Calculations on wurtzite AlN with La on 16.7% of the cation sites, with the dopants filling adjacent basal planes in turn (stress-free, Al40La8N48 cell) with LDA yield an open-circuit longitudinal sound velocity along the c axis of 8.39 km/s.